Computed values

Crystal; Symmetry; System; Method; Density of states within about 0.4 eV of the Fermi level [states/eV per atom]
MgNiAu6; P4/mmm; Al substituting for Mg, 1 in 4; rev-vdW-DF2; 0.483